Computed values

Formula & Space group & Case & Theory & Remark & Binding energy of interstitial phosphorus to the vacancy excluding ZPE (positive for attraction) [eV] & P–vacancy binding energy (relative to interstitial P, positive for attraction, with r2SCAN ZPE correction) [eV] \\
\hline
OsAl & Pm$\bar{3}$m, no. 221 & phosphorus trapped by the osmium vacancy, P coordinated by 7 Os and 4 Al, one Al displaced from its lattice site onto the Os sublattice & r2SCAN+rVV10 on rescaled r2SCAN geometries & not checked against measurements & 5.02 & 5.06 \\